crystal	system	theory	remark	quadrupole interaction constant C_Q of the ⁷¹Ga nucleus [MHz]
low-density amorphous InGaZnO4 (4.75 g/cm³)	Ga atom (bonded to 5 O; to 4 O without the defect; 2.44 Å from the defect) at interstitial H (charge -1; as a hydroxyl; nearest metals Ga at 2.4 Å, Zn at 2.6 Å, In at 2.8 Å, Zn at 3.3 Å and Zn at 3.4 Å)	LAK on r2SCAN geometries	such values missed their lab check; a learned potential made the glass; metals trap two of the electrons, and in HSE06 such forms are almost never as stable as charge +1; includes a lasting rearrangement of the glass	-31.2